Simulation summary

According to HSE06 hybrid DFT, Mg<sub>2</sub>Zn<sub>2</sub>Cd<sub>2</sub>S<sub>4</sub>TeSe [Cm, #8] (2/2 superlattice) has a calculated bandgap of 1.47 eV.
According to DFT (PBEsol), barium gold aluminum arsenide (Ba<sub>2</sub>Au<sub>3</sub>Al<sub>4</sub>As) [P-4m2, #115] has a heat of formation of -0.62 eV/atom.